DFT results

cesium aluminum sulfide (CsAlS2) [C2/c], -2.25% [010] uniaxial strain | hybrid DFT (HSE06) | maximum first-shell Cs–neighbour separation r_max: 3.783 Å | mean ε_trans: 0.561 %
Cs2Te3 [Cmc21], -1% uniaxial strain along [100] | DFT (r2SCAN) | maximum first-shell Cs–neighbour separation r_max: 4.167 Å | mean ε_trans: 0.297 %
ordered CsAl0.5Ga0.5C2O6 [P-1], -1% [100] uniaxial strain | DFT (r2SCAN) | maximum first-shell Cs–neighbour separation r_max: 3.081 Å | mean ε_trans: 0.289 %
ordered Cs2Rb2Zn0.5Hg0.5Bi2 [C2/m], at a pressure of 1 GPa | hybrid DFT (HSE06) | maximum first-shell Cs–neighbour separation r_max: 4.472 Å | relative volume change: -8.199 %
CsPbI3 [Cmcm], +0.8% biaxial strain in the (001) plane | DFT (r2SCAN) | maximum first-shell Cs–neighbour separation r_max: 4.053 Å | out-of-plane strain ε_⊥ for the (001) orientation: -0.565 %
ordered Cs1.5Rb0.5IrClBr5 [Pmm2], at a pressure of 8 GPa | DFT (r2SCAN) | maximum first-shell Cs–neighbour separation r_max: 3.482 Å | relative volume change: -23.12 %
ordered Cs2AgP0.5As0.5 [Amm2], biaxially strained by -1.6% in the (100) plane | hybrid DFT (HSE06) | maximum first-shell Cs–neighbour separation r_max: 4.370 Å | out-of-plane strain ε_⊥ for the (100) orientation: 1.627 %
cesium aluminum telluride (CsAlTe2) [Immm], at a pressure of 4 GPa | hybrid DFT (HSE06) | maximum first-shell Cs–neighbour separation r_max: 3.814 Å | relative volume change: -22.12 %
CsKMoOF5 [Imm2] | hybrid DFT (HSE06) | maximum first-shell Cs–neighbour separation r_max: 3.351 Å
cesium iridium sulfide (Cs4IrS4) [C2/m], -1.5% [100] uniaxial strain | hybrid DFT (HSE06) (remark: not the ground state) | maximum first-shell Cs–neighbour separation r_max: 4.053 Å | mean ε_trans: 0.738 %
ordered Cs0.4Na0.2Li0.4Br [P1], -1.5% [100] uniaxial strain | DFT-PBEsol | maximum first-shell Cs–neighbour separation r_max: 3.678 Å | mean ε_trans: 0.510 %
cesium uranate [Cmmm], +1% [100] uniaxial strain | hybrid DFT (HSE06) | maximum first-shell Cs–neighbour separation r_max: 3.095 Å | mean ε_trans: -0.289 %